First-principles data

| Crystal | System | Method | Remark | Result |
|---|---|---|---|---|
| amorphous In-Ga-Zn oxide (In:Ga:Zn = 1:2:1) | 18 In atoms, defect-free, quenched sample 6 | LAK on r²SCAN geometries | such values missed their lab check, which had only other elements; a learned potential made the glass | site-averaged absolute value of C_Q for ¹¹⁵In (all In sites) 215 MHz; average absolute nuclear quadrupole coupling constant (C_Q) of ¹¹⁵In for the 8 sites with 5-fold oxygen coordination 218 MHz; average absolute nuclear quadrupole coupling constant (C_Q) of ¹¹⁵In for the 9 sites with 6-fold oxygen coordination 216 MHz |
| amorphous In-Ga-Zn-O (In:Ga:Zn = 2:1:1) | non-defective | r²SCAN with semicore states | such values missed their lab check, which had only other elements; a learned potential made the glass | mean ¹¹⁵In NQCC magnitude (C_Q, average of 8 quenched configurations) 215 MHz; average absolute indium-115 quadrupole coupling constant C_Q (smallest of 8 quenched samples) 198 MHz; ¹¹⁵In ⟨abs(C_Q)⟩ (max over 8 quenched cells) 229 MHz; 1σ spread in mean magnitude of C_Q for ¹¹⁵In between 8 independently quenched samples 11 MHz |